First-principles data

PBEsol run on WHf4Si5 (R-3m), at 6 GPa finished: ΔV/V = -3.886 %
PBEsol run on SnSi7 (Pm) finished: Voigt–Reuss–Hill shear modulus = 50.10 GPa, isotropic Young's modulus in the Voigt–Reuss–Hill (VRH) scheme = 125.2 GPa, isotropic Poisson ratio (VRH) = 0.250, theoretical Vickers hardness (Hv, empirical model) = 7.565 GPa, longitudinal sound velocity vl (polycrystalline) = 7.033 km/s, vt (polycrystal) = 4.061 km/s
SevenNet-l3i5 (machine-learned potential) run on ScInO3 (R32) finished: Voigt–Reuss–Hill shear modulus = 64.43 GPa, isotropic Young's modulus in the Voigt–Reuss–Hill (VRH) scheme = 170.8 GPa, c11 = 268.3 GPa, c12 = 141.3 GPa, c13 = 111.7 GPa, c33 = 218.8 GPa
r²SCAN+rVV10 run on SnPt2S2Te3Se, sheet, +2.4% uniaxial strain along a shortest lattice vector, other dimensions held finished: strain energy per atom = 5.386 meV atom⁻¹, σ2D (uniaxial, tensile positive) = 1.745 N/m
r²SCAN run on BFN (Pmm2) finished: net magnetization = 0.47 μB/atom
PBEsol run on SnNi2Nb8Si (P422), +0.75% (110) biaxial strain finished: strain perpendicular to the (110) plane = -0.604 %
PBE run on Pd2Co2SiGe (Pm) finished: average Pd-site bond length (13 nearest neighbors) = 2.774 Å
PBEsol run on MgAg2 (Cmcm), at 12 GPa (remark: without LO-TO splitting) finished: top zone-centre optical mode = 317 cm^-1
PBE run on LaGe2TaO8 (I-4m2) finished: bulk modulus = 165 GPa
TPSS run on Hf2CN (Pmmm) finished: calculated electronic band gap = 0.00 eV
HSE06 run on Al6N5P (Cm) finished: calculated electronic band gap = 1.57 eV
PBE run on NbTaLiNaO6 (R3), +1% strain applied along the [1-100] axis finished: unit-cell edge length c = 13.91 Å, ρ_calc = 5.650 g/cm^3, average nearest-neighbour interatomic distance = 1.981 Å, minimum first-shell distance around O = 1.893 Å, d_max from O to its first coordination shell = 2.344 Å, average transverse strain = -0.213 %